Simulation summary

Q: What does PBE give for monoclinic NaLiGe$_{2}$Ta$_{2}$O$_{10}$ [C2] (remark: doubtful: it includes the strain energy of another functional's geometry)?
A: The E$_{mix}$ (ref. NaGeTaO$_{5}$ and LiGeTaO$_{5}$, both C2/c) is 19.95 meV atom⁻¹.